Calculated properties

crystal & space group & functional & density [g/cm³] & energy above competing phases [meV/atom] & cohesive energy [eV/atom] \\
\hline
triclinic Sr$_2$InAlO$_5$ & P-1 & DFT-r2SCAN & 5.21 & 7 & 5.47 \\